formula & method & remark & per-path rate constant for hopping in the direction with the second-lowest barrier at 25 °C [s⁻¹] & per-path rate constant for hopping in the direction with the second-lowest barrier at 100 °C [s⁻¹] & per-path rate constant for hopping in the direction with the second-lowest barrier at 250 °C [s⁻¹] & per-path rate constant for hopping in the direction with the second-lowest barrier at 400 °C [s⁻¹] \\
\hline
isolated Pb adatom on W(100) & transition-state theory on PBEsol with r²SCAN+rVV10's prefactor & the same calculation in r2SCAN+rVV10 missed its lab check on barriers & 2.4e-08 & 0.00026 & 10 & 3700 \\